Computed values

Task: estimate the r2SCAN+rVV10 result for the reaction RuCpEt(CO)2 → Ru(C5H5)Et(CO)* + CO (RuCpEt(CO)2 = dicarbonyl(cyclopentadienyl)(ethyl)ruthenium) on model SiOCH: methylated a-SiO₂, 2.8 Si-CH₃ nm⁻², 1.4 OH nm⁻² (1.45 nm² surface unit cell) (remark: this method missed its lab check on barriers; one patch of a glass that a learned potential made; the slab may have a lower form).
Answer: Ea from the adsorbed state 2.13 eV and transition-state energy relative to the separated reactants 1.37 eV

Q: What does RPBE//r2SCAN+rVV10 give for the etch step (*Si)2(*SiH)SiH + NH3(g) → (*Si)(*SiH)SiH(NH2) + *SiH (NH3 breaking the Si-Si back bond) on (2×1)-reconstructed Si(100) carrying one H on every dimer atom (surface unit cell of 1.18 nm²) (remark: r2SCAN+rVV10 missed its lab check on barriers; a higher saddle may lie on the way)?
A: The intrinsic activation energy (relative to the adsorbed reactant) is 1.49 eV, the transition-state energy relative to the separated reactants is 1.65 eV, the reverse reaction barrier is 0.88 eV and the maximum energy climb along the reaction path, from any state to a later one is 1.65 eV.